First-principles data

Task: estimate the the learned potential PET-MAD (on structures that it relaxed and DFT didn't) result for spinel In2MgO4 (ion: Mg, by: vacancy).
Answer: Mg vacancy migration barrier from a machine-learned potential 0.51 eV and Mg vacancy migration barrier for 3D diffusion (machine-learning potential) 0.51 eV